| Formula | Symmetry | System | Theory | Result |
|---|---|---|---|---|
| orthorhombic PbSbO2I | Cmcm, #63 | element: Sb | r2SCAN+rVV10, harmonic | r2SCAN+vdW rms vibrational amplitude of Sb per Cartesian direction at 298 K 0.090 Å |
| hexagonal AlCuLu | P-62m, #189 | - | r2SCAN+rVV10 | solar absorptance of a flat surface 40 %; −ε_1/ε_2 at 633 nm 0.14; reflectivity R(λ = 633 nm) 55 %; visible light transmission (VLT) at 10 nm film thickness 25 %; difference in %R between polarizations (λ = 633 nm) 2 points |